formula	symmetry	method	shear modulus of elasticity [GPa]	Young's modulus of elasticity [GPa]
Fr3KPt2BiSb3	Pm	r2SCAN+rVV10	8	21
NaC4O3N2H4Br	C2/c	r2SCAN	9	23
barium manganate(V)	R-3m	r2SCAN+U	35	91
WMo6Re2C9	P-62m	r2SCAN	287	691
CoRuO4	I4_1md	r2SCAN+U	116	303
BaAs2O6	P4_132	PBEsol	45	117
CaIrSb	Pnma	r2SCAN	43	112
Ti2GeSi3	Pmmn	r2SCAN	106	249
Ti3MoFe8	R3m	r2SCAN	97	241
cubic perovskite SrFeO3	Pm-3m	r2SCAN	105	256
NaFePd6	Fm-3m	r2SCAN	54	145
VTc2O6	P42/mnm	r2SCAN+U	99	262